| formula | space group | measured | theory | energy of formation [eV/atom] |
|---|---|---|---|---|
| Ca₂Pt₂O₇ (calcium platinum oxide) | Fd3̄m, #227 | - | DFT-r2SCAN | -1.59 |
| Zr-Ni compound Zr₅Ni | Cm, #8 | - | DFT-r2SCAN | -0.09 |
| AgAsOF4 | P21/c | - | DFT-r2SCAN | -1.82 |
| V-Co-Ir compound VCoIr₆ | P4/mmm, #123 | - | DFT-r2SCAN | -0.25 |
| Ho₃NSe₃ | C2/c, #15 | - | DFT-r2SCAN | -2.16 |
| Sc-Zr-Al compound Sc₅ZrAl₆ | Immm, #71 | - | DFT-r2SCAN | -0.45 |
| Ho₂Ti₃Si₄ (holmium titanium silicide) | P4₁2₁2, #92 | - | DFT-r2SCAN | -0.87 |
| MoPt3 | I4/mmm | - | DFT-r2SCAN | -0.28 |
| Cr₂ZrO₇ (chromium zirconium oxide) | Pnnm, #58 | - | r2SCAN+U | -2.29 |
| Sc6IrIn5 | Immm | - | DFT-r2SCAN | -0.60 |
| Ti-Pd-Be compound TiPd₃Be₂ | P4/mmm, #123 | - | DFT-r2SCAN | -0.59 |
| Ba-Ni-Pd-Sn compound BaNiPdSn₂ | I4̄m2, #119 | - | DFT-r2SCAN | -0.53 |
| AgAu10Ga2 | Fmmm | - | DFT-r2SCAN | -0.01 |
| Li2TlNbS4 | I-42m | - | DFT-r2SCAN | -1.14 |
| barite-type barium fluoroberyllate | - | - | DFT-r2SCAN | -3.94 |
| Y-Ni-In compound YNi₂In₂ | P4/nmm, #129 | - | DFT-r2SCAN | -0.32 |
| Ti₆GeSi₂ | P6̄2m, #189 | - | DFT-r2SCAN | -0.68 |
| C₇H₁₅NO₅ | P2₁, #4 | - | r2SCAN+rVV10 | -0.54 |
| Ni-Zn-Al compound Ni₆ZnAl₃ | P2₁/m, #11 | - | DFT-r2SCAN | -0.46 |
| Mn-Au-Sn compound MnAuSn₂ | P3̄m1, #164 | - | DFT-r2SCAN | -0.11 |
| Sc-Hf-Ru-Zn compound ScHfRuZn | P4mm, #99 | - | DFT-r2SCAN | -0.56 |
| cesium neptunyl(VI) tetrachloride | C2/m, #12 | formation enthalpy = -2056.1 kJ/mol (298.15 K) | r2SCAN+rVV10 | -2.49 |
| Y5Pd4Ga | P4/mmm | - | DFT-r2SCAN | -0.84 |
| Ce2Mn3Cu9P7 | P-6 | - | DFT-r2SCAN | -0.57 |
| TlNbOCl₄ | Pbca, #61 | - | r2SCAN+rVV10 | -1.79 |
| rubidium copper trichloride | Pbcn, #60 | - | r2SCAN+rVV10 | -1.44 |
| La8As4PS3 | R-3m | - | r2SCAN+rVV10 | -2.10 |
| I₂BrCl | Cmc2₁, #36 | - | r2SCAN+rVV10 | -0.12 |
| FeTi₅N₆ (iron titanium nitride) | C2/m, #12 | - | DFT-r2SCAN | -1.63 |
| Ca2PuO5 | C2/c | - | r2SCAN+U | -3.07 |
| Ca5CdO6 | C2/m | - | DFT-r2SCAN | -2.90 |
| CuBeCr₄S₈ (copper beryllium chromium sulfide) | F4̄3m, #216 | - | DFT-r2SCAN | -0.98 |